1. Ba2PdAuBi2 [No. 187], Mössbauer hyperfine parameters of 197Au: r²SCAN+rVV10 electric quadrupole splitting at the gold nucleus 2.92 mm/s, electric field gradient (EFG) V_zz at gold nuclei 27.6 ×10²¹ V/m², gold electric field gradient (EFG) asymmetry parameter 0.00
2. SrTbAuTe3 [No. 63], Mössbauer hyperfine parameters of 197Au: r²SCAN+rVV10 electric quadrupole splitting at the gold nucleus 0.71 mm/s, electric field gradient (EFG) V_zz at gold nuclei 6.22 ×10²¹ V/m², gold electric field gradient (EFG) asymmetry parameter 0.66